- β-Si3N4(0001) with 6.0 NH2 and 6.0 NH per nm², band of the antisymmetric N-H stretch of hydrogen-bonded NH2 bonded to Si (the lower in wavenumber of 2 such; 3 modes per cell) at the reacting site after the step N-MoF5* + NH3 → N-MoF4(NH2)* + HF (earlier: MoF6 binds at N-H and loses F as HF; one surface proton had also moved), 1.5 nm² cell: rev-vdW-DF2 (remark: the product may have lower forms) ⟨d⟩ of the stretching bonds 1.022 Å
- amorphous Al<sub>2</sub>O<sub>3</sub> slab bearing 7.2 OH per square nanometer of surface, band of the O-H stretch of OH bonded to two Al (the 3rd highest in wavenumber of 3 such; one mode per cell), slab model with a cell area of 1.1 nm²: rev-vdW-DF2 (remark: one small patch, and a learned potential made the glass) ⟨d⟩ of the stretching bonds 0.989 Å
- amorphous SiO<sub>2</sub> slab bearing 4.1 OH per square nanometer of surface, band of the O-H stretch of hydrogen-bonded OH bonded to Si (the higher in wavenumber of 2 such; one mode per cell) at the reacting site before the step O-H* + O-SiCl3* → (O)2SiCl2* + HCl (earlier: SiCl4 binds at O-H and loses Cl as HCl), slab model with a cell area of 1.5 nm²: PBEsol (remark: one small patch, and a learned potential made the glass) ⟨d⟩ of the stretching bonds 0.980 Å
- hydroxyl-terminated monoclinic HfO<sub>2</sub>(-111) with 2.3 terminal and 2.3 bridged OH per nm², band of the O-C stretch of C bonded to Mo and O (the higher in wavenumber of 2 such; one mode per cell) at the reacting site after the step Mo(CO)6 → Mo(CO)5* + CO, slab model with a cell area of 1.3 nm²: r2SCAN+rVV10 (remark: the product may have lower forms) ⟨d⟩ of the stretching bonds 1.164 Å, Cartesian force constant of the bonded pair projected onto the bond axis 88.0 eV/Å²
- dimerized Si(100) slab (2×1 reconstruction, one terminal H per dimer atom), band of the symmetric Hf-Cl stretch of Cl bonded to Hf (one mode per cell) at the reacting site after the step Si-H* + HfCl4 → Si-HfCl3* + HCl, slab model with a cell area of 1.2 nm²: rev-vdW-DF2 (remark: the product may have lower forms) ⟨d⟩ of the stretching bonds 2.313 Å
- hydroxylated MgO(111), with 13.1 bridging OH per nm², band of the O-H stretch of weakly hydrogen-bonded OH bonded to three Mg (3 modes per cell) at the reacting site after the step O-H* + SiMe3(NMe2) → O-SiMe3* + HNMe2, slab model with a cell area of 0.9 nm²: PBEsol (remark: the product may have lower forms) ⟨d⟩ of the stretching bonds 0.963 Å
- H<sub>2</sub>S-covered zinc-blende ZnS(110) (one molecule per topmost Zn, degree of dissociation into SH and H equal to 1/3), band of the S-H stretch of SH2 bonded to Zn (mixed with the S-H stretch of SH bonded to Zn; the highest in wavenumber of 6 such; one mode per cell), slab model with a cell area of 1.2 nm²: PBEsol ⟨d⟩ of the stretching bonds 1.360 Å
- NH<sub>2</sub>/H-terminated AlN(10-10) (one NH<sub>2</sub> on each surface Al, one H on each surface N), band of the Al-N stretch of NH2 bonded to Al and Hf (one mode per cell) at the reacting site after the step N-H* + Hf(NEtMe)4 → N-Hf(NEtMe)3* + HNEtMe, slab model with a cell area of 0.9 nm²: rev-vdW-DF2 (remark: the product may have lower forms) ⟨d⟩ of the stretching bonds 1.889 Å